Formula & Space group & System & Functional & Remark & Result \\
\hline
Ba4AgAuO6 & Cmcm & Au self-interstitial & r2SCAN with HSE06 band edges & further charges may be stable & emission width at 300 K (hole capture at charge 0) 0.60 eV \\
molybdenum diselenide (MoSe2) & P-6m2 & - & r2SCAN+rVV10 & - & layer thickness between outermost nuclei 3.31 Å; layer strain when freed 0.0 %; layer spacing in the crystal 7.16 Å; shortest contact between layers 3.85 Å \\
bixbyite indium sesquioxide & - & pair made of Si replacing In and an O self-interstitial & hybrid DFT (HSE06) & - & binding energy (positive if they attract) (Si_In(+1) + O_i(+2) → Si_In–O_i(+3)) 0.25 eV; binding energy (positive if they attract) (Si_In(+1) + O_i(+1) → Si_In–O_i(+2)) 0.57 eV; binding energy (positive if they attract) (Si_In(+1) + O_i(0) → Si_In–O_i(+1)) 0.94 eV; binding energy (positive if they attract) (Si_In(+1) + O_i(-2) → Si_In–O_i(-1)) 1.42 eV \\
AgGaTeSe & Cc & Ga-site vacancy & hybrid DFT (HSE06) & - & transition level above valence band (-2/-3) 1.03 eV; transition level below conduction band (-2/-3) 0.26 eV \\
TiFeRuSi & F-43m & As replacing Si & hybrid DFT (HSE06) & - & transition level above valence band (+1/0) 0.84 eV; transition level below conduction band (+1/0) 0.54 eV \\
ordered Ga0.5Al0.5N & P3m1 & Si replacing Ga, growth conditions giving the lowest defect formation energy & r2SCAN with HSE06 band edges & - & formation energy with Fermi level at valence band top (charge +1) -2.54 eV; formation energy with Fermi level at valence band top (charge 0) 1.63 eV \\
ScFe4P2 & P42/mnm & neutral Fe vacancy, Fe-rich & DFT (r2SCAN) & - & unrelaxed formation energy 1.30 eV; change of net moment -2.3 μB \\
ScRh2Ge & I4/mmm & (101)-oriented surface, half a plane of Ge termination above Rh & DFT (r2SCAN) & - & surface energy 1.9 J/m² \\
BiMgO(AsO4) & P-1 & (010)-oriented surface, O termination above As & DFT (r2SCAN) & - & filled surface states above valence top 0.26 eV; empty surface states below conduction bottom 0.29 eV; tensile surface stress averaged over directions 2.1 N/m \\
BaGaSnH & P3m1 & Mg replacing Ga & hybrid DFT (HSE06) & - & transition level above valence band (0/-1) 0.00 eV; transition level below conduction band (0/-1) 0.82 eV \\
La3AlO6 & Cmc2_1 & O-site vacancy, Wyckoff position 8b at (0.16, 0.01, 0.27), most favourable chemical potential limit for the defect & r2SCAN with HSE06 band edges & - & formation energy with Fermi level at valence band top (charge +2) -6.63 eV; formation energy with Fermi level at valence band top (charge +1) -3.20 eV; formation energy with Fermi level at valence band top (charge 0) 1.44 eV; formation energy with Fermi level at valence band top (charge -1) 6.72 eV; formation energy with Fermi level at valence band top (charge -2) 12.12 eV \\
Y2ZnS4 & Pnma & S on the Zn site & r2SCAN with HSE06 band edges & - & unpaired electrons (charge +2) 0.00; unpaired electrons (charge +1) 1; unpaired electrons (charge 0) 0.00; unpaired electrons (charge -1) 1; unpaired electrons (charge -2) 0.00 \\